Computed values

When SrCo2Br6 (space group C2/c) is calculated with r²SCAN+U+rVV10, the calculated band gap is 2.9 eV.
When Rb₃Sc₂TiTe₆ (space group C2/m, no. 12) is calculated with HSE, the calculated band gap is 1.4 eV.
We ran r²SCAN on Ca3AgIn3Si2 (space group P-62m) and found that its calculated band gap is 0.0 eV.
When Na3AcPu2S6 (space group C2/m) is calculated with HSE, the calculated band gap is 2.8 eV.
When Rb₄SrMn₃F₁₂ (space group Im3̄m, no. 229) is calculated with HSE, the calculated band gap is 5.0 eV.
When BaCoNpO₆ (space group P312, no. 149) is calculated with r²SCAN+U, the calculated band gap is 1.1 eV.
When Ba₂CeCu₂Te₅ (space group C2/m, no. 12) is calculated with r²SCAN+rVV10, the calculated band gap is 0.0 eV.
When K₂TiO₂Se (space group C2/c, no. 15) is calculated with HSE, the calculated band gap is 3.3 eV.